Computed values

harmonic transition-state theory on optB88-vdW//rev-vdW-DF2 predicts that cyclo[C(CH2)CHCHCHCH]* + O* → cyclo[C(CH)CHCHCHCH]* + OH* on Ir(211) (remark: the same calculation in rev-vdW-DF2 missed its lab check on barriers) has a lg(kf/s⁻¹) at 200 °C, site-normalised, unit coverages of -3.9, a lg(kf/s⁻¹) at 300 °C, site-normalised, unit coverages of -1.0, a lg(kf/s⁻¹) at 400 °C, site-normalised, unit coverages of 1.1 and a log10 of the reverse rate constant in s⁻¹ at 300 °C, per site at unit coverages of 3.4.
harmonic transition-state theory on rev-vdW-DF2 predicts that the bond scission of adsorbed Al(CH3)2I that gives Al(CH3)2* and I* on molybdenum (111) (remark: this method missed its lab check on barriers) has a decadic logarithm of the forward rate coefficient in s⁻¹ at 200 °C of 11.2, a decadic logarithm of the forward rate coefficient in s⁻¹ at 300 °C of 11.4, a decadic logarithm of the forward rate coefficient in s⁻¹ at 400 °C of 11.5, a log10 of the reverse rate constant in s⁻¹ at 300 °C, per site at unit coverages of 7.0 and a log10 of the probability of reaction per surface impingement from the gas at 300 °C of 0.0.
harmonic transition-state theory on RPBE//rev-vdW-DF2 predicts that the reaction Ru(EtCp)2* → Ru(EtCp)* + (EtCp)* on Ru(0001) (remark: the path may rise further; only an estimate, as no saddle converged; the reactant is unbound in this method, so this means little) has a decadic logarithm of the forward rate coefficient in s⁻¹ at 200 °C of -7.1, a decadic logarithm of the forward rate coefficient in s⁻¹ at 300 °C of -3.5 and a decadic logarithm of the forward rate coefficient in s⁻¹ at 400 °C of -1.0.
harmonic transition-state theory on optB88-vdW//rev-vdW-DF2 gives the reaction TaCp(CO)* → Ta(Cp)* + CO* on N-terminated ε-TaN(10-11) (remark: the same calculation in rev-vdW-DF2 missed its lab check on barriers; an earlier saddle may be higher) a decadic logarithm of the forward rate coefficient in s⁻¹ at 200 °C of -0.6, a decadic logarithm of the forward rate coefficient in s⁻¹ at 300 °C of 1.9, a decadic logarithm of the forward rate coefficient in s⁻¹ at 400 °C of 3.6 and a log10 of the reverse rate constant in s⁻¹ at 300 °C, per site at unit coverages of 10.8.